Calculated properties

Crystal  Case  Method  Remark  Energy of the crystal that it was cut from relative to the bulk monoclinic (P21/c) phase [meV per cation]
freestanding nanosheet of polar Pmn2_1-phase HfO2 with (011) faces and 5 cation layers  indexed on a 3.4 × 5.1 × 3.8 Å cell, with 2 H2O taken up on each face per 43 Å² cell, faces named by its polarization as cut  r2SCAN+rVV10  not checked against measurements  109.9
unsupported 6-cation-layer ZrO2 (110) slab cleaved from the tetragonal P42/nmc phase  both surfaces with 2 × (2 F in place of one O) per 26 Å² cell each, indexed to a 3.6 Å × 3.6 Å × 5.2 Å cell  one-shot HSE06 on r2SCAN+rVV10 orbitals and geometries  not checked against measurements  96.6